Simulation summary

At the Boltzmann equation in PET-MAD, on a structure that the potential relaxed and DFT didn't level, LaInSe2 (lanthanum indium selenide) (R-3m) (temperature: 300) shows a mean width of the phonons, as a share of their frequency, at 300 K by the Boltzmann equation in a learned potential of 14.66 %. According to Boltzmann equation in PET-OMat, on a structure that the potential relaxed and DFT didn't, Dy2Ba3Ag2O5Se2 (P42/mnm) (temperature: 300) has a mean width of the phonons, as a share of their frequency, at 300 K by the Boltzmann equation in a learned potential of 14.80 %. According to Boltzmann equation in PET-OMat, on a structure that the potential relaxed and DFT didn't, Ni4VO5 (nickel vanadium oxide) (I4/m) (temperature: 300) has a mean width of the phonons, as a share of their frequency, at 300 K by the Boltzmann equation in a learned potential of 3.00 %, a share of the lattice thermal conductivity that is tunnelling between modes at 300 K by the Boltzmann equation in a learned potential of 5.60 %, a share of the heat-carrying phonons' scattering that is by four-phonon collisions at 300 K by the Boltzmann equation in a learned potential of 4.5 % and a free path beyond which half of the heat is carried at 300 K by the Boltzmann equation in a learned potential of 42.3 nm. According to Boltzmann equation in PET-OMat, on a structure that the potential relaxed and DFT didn't, AlMoO3 (R3m) (temperature: 300) has a mean width of the phonons, as a share of their frequency, at 300 K by the Boltzmann equation in a learned potential of 0.52 %, a share of the lattice thermal conductivity that is tunnelling between modes at 300 K by the Boltzmann equation in a learned potential of 0.38 %, a share of the heat-carrying phonons' scattering that is by four-phonon collisions at 300 K by the Boltzmann equation in a learned potential of 2.1 % and a free path beyond which half of the heat is carried at 300 K by the Boltzmann equation in a learned potential of 98.3 nm.